DFT results

PbSnSi6C4Ge4 (space group No. 6) by PBE => mean nearest-neighbor distance dNN(Sn) 2.323 Å, mean nearest-neighbor distance dNN(Pb) 2.394 Å